DFT results

formula; case; functional; remark; log10 of the site-normalised net rate (s⁻¹) at 150 °C, parallel reactions not considered; log10 of the site-normalised net rate (s⁻¹) at 250 °C, parallel reactions not considered; log10 of the site-normalised net rate (s⁻¹) at 350 °C, parallel reactions not considered; log10 of the site-normalised net rate (s⁻¹) at 450 °C, parallel reactions not considered
disordered RuO2 layer on Ru(0001), with 3.8 OH per nm² (a model of ruthenium's native oxide), carrying the product of O-H* + RuO4 → O-RuO3(OH)*; reaction RuO3(OH)* + H2 → (RuO3(OH)·H2)* (with its H-H bond parted), 1.57 nm² supercell, gas pressure 10 Pa; transition-state theory on r²SCAN+rVV10; "not checked against measurements; one patch of a glass that a learned potential made; the reference surface relaxed to a lower form; the surface rearranged as it relaxed"; -7.8; -5.8; -4.5; -3.5